[PBEsol] a-SiO2 (4.1 OH/nm²), band of the O-C stretch of CH3 bonded to O (mixed with the Si-O stretch of O bonded to Hf and Si; the 3rd highest in wavenumber of 3 such; 2 modes per cell) at the reacting site before the step O-H* + O-Hf(OMe)3* → (O)2Hf(OMe)2* + MeOH (earlier: Hf(OMe)4 monomer binds at O-H and loses OMe as MeOH), simulation cell of 1.5 nm² (remark: not checked against measurements; one small patch, and a learned potential made the glass): infrared intensity per cell for polarization perpendicular to the surface = 330 km/mol